Task: estimate the rVV10 result for the cobalt chromium telluride Co2CrTe4 in P-42m (remark: not the ground state).
Answer: bulk modulus 26 GPa